First-principles data

Formula, System, Theory, Remark, Mean optical permittivity
"Hf0.5Zr0.5O2 in the monoclinic P21/c phase, Y substituting on 6.25% of cation sites and Cl on 3.12% of anion sites", "zero stress, one Hf15Zr15Y2O62Cl2 special quasirandom structure (SQS)", DFT-LDA, not checked against measurements, 5.18
"Hf0.5Zr0.5O2:Al,V (9.38 and 9.38 cat%, respectively) in the monoclinic P21/c phase", "zero stress, one Hf13Zr13Al3V3O64 special quasirandom structure (SQS)", DFT (PBEsol), not checked against measurements, 5.33
Ti-doped tetragonal Hf0.75Zr0.25O2 (P42/nmc) with 3.12% of the cation sites substituted, "zero stress, one Hf23Zr8TiO64 special quasirandom structure (SQS)", hybrid DFT (HSE06), not checked against measurements, 4.56
"Hf0.5Zr0.5O2:C in the monoclinic P21/c phase, C on 1.56% of the anion sublattice, compensating V_O on 1.56% of sites", "zero stress, one Hf16Zr16CO62 special quasirandom structure (SQS)", hybrid DFT (HSE06), not checked against measurements, 4.49
Ba-doped polar orthorhombic Hf0.25Zr0.75O2 (Pca2₁) with Ba on 3.12% of cation sites and charge-compensating vacancies on 1.56% of O sites, "zero stress, one Zr24Hf7BaO63 special quasirandom structure (SQS)", hybrid DFT (HSE06), not checked against measurements, 4.59
"ZrO2:Ba,Ta (6.25 and 12.5 cat%, respectively) in the monoclinic P21/c phase", "zero stress, one Zr26Ta4Ba2O64 special quasirandom structure (SQS)", DFT-LDA, not checked against measurements, 5.40
Pca2₁ HfO2 with Ca on 3.12% and Ta on 6.25% of the cation sites, "zero stress, one Hf29Ta2CaO64 special quasirandom structure (SQS)", hybrid DFT (HSE06), not checked against measurements, 4.44
polar orthorhombic (Pca21) HfO2 with Sr on 3.12% of the cation sites and Nb on 6.25% of the cation sites, "stress-free, one quasi-random Hf29Nb2SrO64 cell", DFT-LDA, not checked against measurements, 5.27